DFT results

- interstitial O at the Σ5 (310)[001] symmetric tilt grain boundary in fluorite CoSi2, 1.12 solute atoms per nm²: GGA-PBEsol (remark: not checked against measurements; a lower structure may exist) E_seg (best site, relative to the matching site in bulk CoSi2, negative if bound) -1.48 eV